- amorphous InGaZnO4, Ga atom (bonded to 4 O; 3.49 Å from the defect) at interstitial H (charge +1; as a hydroxyl; nearest metals Ga at 2.4 Å, Ga at 2.6 Å, In at 2.7 Å, In at 2.8 Å and In at 2.8 Å): LAK on r2SCAN geometries (remark: such values missed their lab check; a learned potential made the glass) ⁷¹Ga quadrupolar coupling constant C_Q 18.5 MHz